Calculated properties

When Cs2K2CdSb2 in R-3m is calculated with r²SCAN+rVV10, the field gradient Vzz (Cs) is 0.025 ×10²¹ V/m², the field gradient's asymmetry (Cs) is 0.00, the quadrupole coupling size (Cs) is 0.0021 MHz, the highest NQR line (Cs) is 0.0004 MHz, the field gradient Vzz (K) is 2.64 ×10²¹ V/m² and the field gradient's asymmetry (K) is 0.00.

We ran DFT-r2SCAN on Tl2NiPd3Se6 in #164 and found that its field gradient Vzz (Se) is -6.07 ×10²¹ V/m² and its field gradient's asymmetry (Se) is 0.05.

When delafossite CuCoO2 is calculated with r²SCAN+U, the field gradient Vzz (Cu) is -7.91 ×10²¹ V/m², the field gradient's asymmetry (Cu) is 0.00, the quadrupole coupling size (Cu) is 42.1 MHz, the highest NQR line (Cu) is 21.0 MHz, the field gradient Vzz (Co) is 0.31 ×10²¹ V/m² and the field gradient's asymmetry (Co) is 0.00.

When Eu(NH3)2(BH4)2 in #60 is calculated with r²SCAN+rVV10, the field gradient Vzz (N) is -7.15 ×10²¹ V/m², the field gradient's asymmetry (N) is 0.05, the quadrupole coupling size (N) is 3.53 MHz, the highest NQR line (N) is 2.70 MHz, the field gradient Vzz (Eu) is -13.9 ×10²¹ V/m² and the field gradient's asymmetry (Eu) is 0.43.